| compound | system | theory | remark | interatomic distance between bonded Cu and H atoms [Å] | minimum Cu–Cu bond length [Å] | max. Cu-Cu bond distance [Å] |
|---|---|---|---|---|---|---|
| bare Cu(100) | surface Cu atom (bonded to H and 8 Cu; level with the adsorbate-free surface's top heavy atom; one of 3 alike) beside the adsorbed product of the step N2H4 → NHNH2* + H* (N2H4 dissociates at a bond to H), coverage 0.99 per nm² | r2SCAN+rVV10 | the product may have lower forms | 1.85 | 2.43 | 2.59 |